Simulation summary

With HSE06@PBE, we obtain for a (11-20) slab of ordered Mg0.5Zn0.5O [No. 156] (6.5 Å thick film) a conduction band minimum below the vacuum level of 3.3 eV.
With GGA-PBEsol, we obtain for a (0001) slab of rh-In2O3 (7.3 Å thick film) a conduction band minimum below the vacuum level of 5.1 eV. In experiments on In2O3 (Ia-3), the electron affinity is 4.3 eV.
With GGA-PBE, we obtain for a (110) film of HfSnS4 (about 8 Å thick ({100} on the underlying cubic axes)) a conduction band minimum below the vacuum level of 5.3 eV.
Calculations on the (100) surface of AlGaN2 [P-4m2] (7.9 Å film) with PBE+D3(BJ) yield a conduction band minimum below the vacuum level of 3.6 eV.